Formula	Symmetry	System	Method	Remark	Result
gas-phase reaction RuH2(PF3)4 → RuH2(PF3)3 + PF3	-	-	a collision-limit estimate on ωB97M-V//PBE0-D3(BJ) with Lindemann falloff	not checked against measurements	log k upper limit (base 10, k in s⁻¹) at 300 °C and 100 Pa N2 2.5
hydroxylated monoclinic ZrO2(-111), with 4.5 bridging OH per nm²	-	C atom (in CH3S; bonded to 3 H and S) of reacted MeSH (split into CH3S (on Zr) and H (on O)), coverage 0.75 per nm²	HSE06 ΔSCF on r2SCAN+rVV10 geometries	not checked against measurements; other products may be lower	core-level C 1s binding-energy shift (relative to C bonded to 3 H and S in gaseous MeSH) -2.14 eV
molecule of O2 occupying an interstice of a low-density amorphous InGaZnO4 network (mass density 5.53 g/cm³)	-	referenced to O2 gas with the Fermi level at the bottom of the conduction band, in the configuration beside a void that for defect charge 0 is triplet O2, one oxygen atom bonded to no metal and the other to zinc at 2.38 Å	HISS	a learned potential made the glass; not checked against measurements, and a related check on crystals missed; without dispersion; one site in one model	ΔE_f (charge 0) 1.02 eV; ΔE_f (charge -1) 0.02 eV; ΔE_f (charge -2) -0.51 eV
amorphous In-Ga-Zn oxide (In:Ga:Zn = 2:1:1)	-	Zn atom (bonded to 4 O; 3.53 Å from the defect) at interstitial H (charge +1; as a hydroxyl; nearest metals Zn at 2.4 Å, In at 2.6 Å, Zn at 2.6 Å, Ga at 2.7 Å and In at 2.8 Å)	DFT (r2SCAN)	such values missed their lab check; a learned potential made the glass; includes a lasting rearrangement of the glass	⁶⁷Zn quadrupole coupling C_Q (eQV_zz/h) -13.8 MHz; asymmetry parameter η of the electric field gradient tensor 0.77
atomic O adsorbed on Ir(111) precovered with 1.9 (MeCp) per nm²	-	in-plane cell area 1.61 nm²	rev-vdW-DF2	this method missed its lab check on clean surfaces	formation energy relative to H2O(g) and H2(g) 0.40 eV
reaction RhCp(CO)2(g) + SiHCl3(g) + 3/2 H2(g) → RhSi(s) + CpH(g) + 2 CO(g) + 3 HCl(g)	-	-	RPBE//rev-vdW-DF2	this method missed its lab check, putting depositions too far uphill	reaction energy (electronic) 1.90 eV; thermodynamic driving force as ΔG of reaction at 200 °C, each gas at 1 bar 0.15 eV; thermodynamic driving force as ΔG of reaction at 300 °C, each gas at 1 bar -0.20 eV; thermodynamic driving force as ΔG of reaction at 400 °C, each gas at 1 bar -0.55 eV
the reaction Mo(C6H6)2* + O* → Mo(C6H6)* + cyclo[CH(O)CHCHCHCHCH]* on Mo(110)	-	-	harmonic transition-state theory on optB88-vdW//rev-vdW-DF2	the same calculation in rev-vdW-DF2 missed its lab check on barriers; the path may rise further; only an estimate, as no saddle converged	log10 of the forward rate constant in s⁻¹ at 200 °C, per site at unit coverages -0.9; log10 of the forward rate constant in s⁻¹ at 300 °C, per site at unit coverages 1.3; log10 of the forward rate constant in s⁻¹ at 400 °C, per site at unit coverages 2.9; log10 of the site-normalized backward rate constant in s⁻¹ at unit coverages, 300 °C -9.6
single Mn atom on freestanding pristine monolayer 1H-TaS2	-	-	r2SCAN+rVV10 on rev-vdW-DF2 geometries	not checked against measurements; assumes that the spin changes freely; noisy, as this method makes the sheet falsely magnetic	permeation barrier across the sheet, referenced to the landing site 3.90 eV
w-AlN with 6.25% Zr and 2.08% compensating vacancies on the cation sublattice	-	(0001)-oriented film at 0% biaxial strain, single Al44Zr3N48 special quasirandom structure, monodomain	DFT (PBEsol)	the same calculation in r2SCAN+rVV10 missed its lab check	piezoelectric strain coefficient d33,f of a clamped thin film, normal to the film plane 7.58 pm/V
lone silver adatom on suspended monolayer 1H-WSe2 with one oxygen dopant replacing an Se atom of the upper face	-	-	RPBE on r2SCAN+rVV10 geometries	the same calculation in r2SCAN+rVV10 missed its lab check	binding energy at the global-minimum site with respect to the free atom, positive if bound -0.01 eV; saddle-point energy for passing through, measured from the free-atom limit 5.09 eV; energy at the global minimum site vs. adatom on the pristine sheet 0.08 eV; energy change from an adatom on the pristine sheet to the transition state for crossing the sheet 5.16 eV
hydroxylated α-Al2O3(0001), with 15.3 bridging OH per nm²	-	surface O atom (bonded to 2 Al, and to In of the adsorbate; accepting an H bond from O; level with the adsorbate-free surface's top heavy atom) beside the adsorbed product of the step O-H* + InMe3 → O-InMe2* + CH4, coverage 0.73 per nm²	PBEsol ΔSCF on r2SCAN+rVV10 geometries	its lab check passed, but had no case like this; the product may have lower forms	O 1s binding energy (referenced to the vacuum level of the adsorbate-free surface, calibrated to one measured line) 533.76 eV; O 1s binding energy shift relative to the substrate peak -0.58 eV
β-trisilicon tetranitride	-	iridium interstitial, global-minimum configuration found for each charge state	hybrid DFT (HSE06)	the supercell may bias an open shell's anisotropy; not checked against measurements	biaxial strain coefficient of the formation energy, (001) plane, tensile strain positive, charge state q = 0 -70 meV/%; rate of change of the formation energy with uniaxial-stress tensile strain along [100], q = 0, lowest value over orientations -28 meV/%; dE_f/dε for uniaxial stress ∥ [100] (ε > 0 in tension, q = 0, max. over orientations) -7 meV/%
surface reaction AlF(ads) + H(ads) → Al(ads) + HF(ads) on Rh(211)	-	-	RPBE//rev-vdW-DF2	this method puts whole depositions too far uphill	surface reaction energy ΔE, each adsorbate in its own cell 1.88 eV
gaseous Mo(CO)4(PMe3)⁻	-	doublet, anion of: tetracarbonyl(trimethylphosphine)molybdenum	ωB97X-D3(BJ)	-	zero point energy (ZPE) 4.015 eV
single Nb_Al defect 5.8 Å beneath the Al-terminated RuAl(100) surface	-	-	RPBE on rescaled rev-vdW-DF2 geometries	the same calculation in rev-vdW-DF2 missed its lab check on pure metals	formation energy of substitutional Nb on the Al site (referenced to the elemental solids) -0.20 eV
reaction cod* + O* → cyclo[CH2CH2CHCHCH2CHCHCH]* + OH* on Cu(111)	-	cod: 1,5-cyclooctadiene	harmonic transition-state theory on RPBE//rev-vdW-DF2	-	log10 of the forward rate constant in s⁻¹ at 200 °C, per site at unit coverages 4.1; log10 of the forward rate constant in s⁻¹ at 300 °C, per site at unit coverages 5.5; log10 of the forward rate constant in s⁻¹ at 400 °C, per site at unit coverages 6.5; log10 of the site-normalized backward rate constant in s⁻¹ at unit coverages, 300 °C 6.6
rutile germanium oxide	P4_2/mnm	oxygen–germanium divacancy, charge -1, spin 1/2, about Cs symmetry, nucleus: Ge with 6 O at 1.87 to 1.90 Å, 1.9 Å from the atom with the most spin	r2SCAN on HSE06 geometries	the isotropic part lacks core polarization	⁷³Ge Fermi contact hyperfine interaction 11.6 MHz; ⁷³Ge dipolar hyperfine constant T (A∥ = a_iso + 2T) 0.29 MHz
elementary step NH2(ads) + O(ads) → NH(ads) + OH(ads) on the Al-terminated (110) surface of Al3Ta	-	-	optB88-vdW//rev-vdW-DF2	not checked against measurements	surface reaction energy ΔE, each adsorbate in its own cell 0.42 eV
the gas-phase reaction Ga(nBu)Cl2 → GaCl2 + nBu	-	-	a collision-limit estimate on PBE0-D3(BJ)	not checked against measurements	upper-limit estimate of log10(k_∞ / s⁻¹) at T = 200 °C -12.1; upper-limit estimate of log10(k_∞ / s⁻¹) at T = 300 °C -6.5; upper-limit estimate of log10(k_∞ / s⁻¹) at T = 400 °C -2.5
regular Si-Si bond near the SiO2/Si0.75Ge0.25(001) interface with Si0.75Ge0.25 strained to Si	-	1.6 Å into the Si0.75Ge0.25 from interface 1, total charge 0, reaction: Si-Si + H2 → Si-H + H-Si	DFT (r2SCAN)	one path at one site in one model; the reactants have a lower arrangement; only H's modes are counted; not checked against measurements	ZPE(TS) − ZPE(initial state), H isotope -0.069 eV; ZPE correction to the forward barrier (D) -0.049 eV; zero-point contribution to the barrier of the back reaction with hydrogen -0.118 eV; ZPE correction to the reverse activation energy (D) -0.084 eV; ZPE correction to ΔE_rxn with ordinary hydrogen (protium) 0.049 eV; zero-point energy contribution to ΔE of reaction, with deuterium 0.035 eV
hcp-Ru STGB (20-21)[1-210] with Ta solute	-	Γ = 1/0.72 atoms/nm²	DFT (r2SCAN)	this method missed its lab check	impurity segregation energy from substitutional solution in bulk ruthenium, energetically most favourable site (negative if bound) -0.54 eV
gas-phase dissociative ionization e⁻ + Hdmamp → (CH3)2NCHC(CH3)2OH⁺ + H + 2 e⁻	-	parent molecule: 1-dimethylamino-2-methyl-2-propanol	r2SCAN-D4//ωB97X-D3(BJ)	-	E_th (thermochemical, 0 K) 8.98 eV
O-site F in amorphous In-Ga mixed oxide ([In]:[Ga] = 1:5)	-	in place of an O atom that had three Ga nearest neighbors at 1.80, 1.85 and 1.95 Å	hybrid DFT (HSE06)	a learned potential made the glass; not checked against measurements; one site in one model	O vacancy filling energy relative to ½F2 (q = 0 empty, q = +1 filled, E_F at the CBM, negative if exothermic) -3.61 eV; O vacancy filling energy relative to ½F2 (q = +2 empty, q = +1 filled, E_F at the CBM, negative if exothermic) -5.55 eV
PtSi	Pnma	jump of one host Si atom into a neighboring Si vacancy, 2.86 Å jump with fractional vector -0.36, -0.5, -0.17	RPBE + a wind-force scattering model	the same calculation in r2SCAN missed its lab check; the crystal distorts easily, so it may depend on the cell; its sign is often wrong in transition metals	electron-wind coefficient K = Z*_wind ρ for current along the jump (negative for a push along the electron flow) -77 μΩ cm
wurtzite AlN with Ca on 12.5% of the cation sites and Si on 12.5% of the cation sites	-	stress-free, one quasi-random Al36Ca6Si6N48 cell	r2SCAN+rVV10	-	mean BEC of Al perpendicular to c 2.58 e; mean c-axis Born effective charge of Al 2.70 e; mean BEC of Si perpendicular to c 3.10 e; mean c-axis Born effective charge of Si 3.16 e; mean BEC of Ca perpendicular to c 2.15 e; mean c-axis Born effective charge of Ca 2.15 e
H-containing amorphous SiBCN (8 at.% H, simulated as Si28B24N54C8H10)	-	reaction Si-C + HBr → Si-Br + H-C of one molecule with one Si-C bond, one site picked for a low-lying TS, d(Si–C) = 1.93 Å, attacked Si bound to 3 N + 1 C, leaving C to 2 B + 2 Si, ∠Si–C–X = 95°, 112°, 129°	r2SCAN+rVV10	barely checked against measurements; the glass is a bond-switching model; this glass's gap and easiest reactions may be those of defects; probably about 0.2 eV too low, to judge by coupled cluster on molecules	E_TS (vs. free gas + empty glass) 1.04 eV; activation energy E_a from the lowest-energy pre-reaction state at the bond 1.60 eV
aqueous conversion of [Cu(C3H3NS)(H2O)3]⁺ (distorted tetrahedral, singlet, ligand bound by 1 ring N) to [Cu(C3H3NS)(H2O)]⁺ (linear, singlet, ligand bound by 1 ring N)	-	balanced by liquid water; ligand, in any protonation state: thiazole	ωB97M-V/SMD//B3LYP-D4 with no outer waters	not checked against measurements	Gibbs energy change under standard-state conditions at 25 °C -12.7 kJ mol⁻¹
t-phase Hf0.5Zr0.5O2 (P42/nmc) with 6.25% Sc (cation-site basis) and 1.56% compensating O vacancies (O-site basis)	-	ε_xx = ε_yy = 0% referred to the polar phase's (001) plane, this phase's own lowest-energy orientation, one SQS realization, Hf15Zr15Sc2O63	r2SCAN+rVV10	not checked against measurements	calculated E_gap (counting any defect levels) 4.5 eV
the gas-phase dissociative ionization e⁻ + POBr → PO⁺ + Br + 2 e⁻	-	-	ωB97M-V//ωB97X-D3(BJ)	not checked against measurements	E_th (thermochemical, 0 K) 11.35 eV
AlN(0001) surface terminated by NH2 on three quarters of the top Al and by NH3 on the remaining quarter	-	reaction N-H* + Ru(dmpd)2 → N-Ru(dmpd)* + Hdmpd (Ru(dmpd)2 = bis(2,4-dimethylpentadienyl)ruthenium), surface cell area 1.00 nm², p = 10 Pa	transition-state theory on HSE06-D3(BJ)//r2SCAN+rVV10	r2SCAN+rVV10 missed its lab check on sticking probabilities; a lower path may exist; an upper limit; the polar slab has an unscreened field	log10 of the net rate per site in s⁻¹ at 150 °C, ignoring competing reactions -27.9; log10 of the net rate per site in s⁻¹ at 250 °C, ignoring competing reactions -22.7; log10 of the net rate per site in s⁻¹ at 350 °C, ignoring competing reactions -19.2; log10 of the net rate per site in s⁻¹ at 450 °C, ignoring competing reactions -16.6
sphalerite-structure Al0.67Sc0.33N:Y (8.33 at.% of cations)	-	σ = 0, single SQS configuration, Al28Sc16Y4N48	r2SCAN+rVV10	-	effective coordination of N atoms 3.7; mean bond length of nitrogen atoms 1.973 angstrom
t-phase HfO2 (P42/nmc) with 12.5% Sc (cation-site basis) and 3.12% compensating O vacancies (O-site basis)	-	ε_xx = ε_yy = +2% referred to the polar phase's (111) plane, this phase's own lowest-energy orientation, one SQS realization, Hf28Sc4O62	DFT (PBEsol)	not checked against measurements; the tetragonal cell is distorted, and is tetragonal only on average	shortest pseudocubic lattice parameter 5.058 angstrom; intermediate edge length of the pseudocubic cell 5.096 angstrom; maximum pseudocubic lattice parameter 5.167 angstrom